First-principles data

Task: estimate the PBEsol result for Ti2TaMo3 (Cmmm, no. 65) (-1% [100] uniaxial strain).
Answer: atomic volume 15.7 Å3/atom

Q: What does PET-OMAD-S (machine-learned potential) give for GaAl4As3P2 (R3m, no. 160)?
A: The B0 is 72 GPa.

Task: estimate the PBEsol result for CsKIn2O2 (Cm, no. 8) (strained +2.4% in shear between [001] and [010]).
Answer: frequency of the lowest Γ-point optical mode (negative values denote imaginary frequencies) 54.73 cm^-1

Q: What does r2SCAN give for KLi2F3 (Immm)?
A: The atomic volume is 11.4 Å3/atom.